compound & space group & case & theory & result \\
\hline
zinc-blende ZnSe & F-43m & H on Se's site & DD-RSH-CAM & r_min(H–Zn), charge state q = +1 1.81 Å; H displacement from the ideal lattice site, charge state +1 0.75 Å; r_min(H–Zn), charge state q = -1 1.72 Å; H displacement from the ideal lattice site, charge state -1 1.31 Å \\
zinc-blende ZnTe & - & H incorporated on the Te sublattice (H_Te) & DD-RSH-CAM & r_min(H–Zn), charge state q = +1 1.80 Å; H displacement from the ideal lattice site, charge state +1 0.93 Å; r_min(H–Zn), charge state q = -1 1.66 Å; H displacement from the ideal lattice site, charge state -1 1.43 Å; r_min(H–Zn), charge state q = -2 1.64 Å; H displacement from the ideal lattice site, charge state -2 1.57 Å \\